Computed values

Task: estimate the PBEsol result for Ba(K) in rhombohedral FrKCl2 in R-3m (1 out of 7).
Answer: energy of substitution 0.3 eV